DFT results

Ca5N2SeS (Cm) by r2SCAN -> alloy formation enthalpy from the C2/m parent compounds Ca5N2Se2 and Ca5N2S2 2.413 meV/atom